Sr2Pt4AuGe3 (P-4m2) by r²SCAN -> field gradient Vzz (Au) 5.21 ×10²¹ V/m², field gradient's asymmetry (Au) 0.00
Co2Rh2Pt (C2/m) by r²SCAN -> field gradient Vzz (Pt) 5.02 ×10²¹ V/m², field gradient's asymmetry (Pt) 0.40
Ni2PtCu2Zn2 (C2/m) by r²SCAN -> field gradient Vzz (Pt) -8.75 ×10²¹ V/m², field gradient's asymmetry (Pt) 0.02
Pd2PtGe (Fmmm) by r²SCAN -> field gradient Vzz (Pt) -18.0 ×10²¹ V/m², field gradient's asymmetry (Pt) 0.54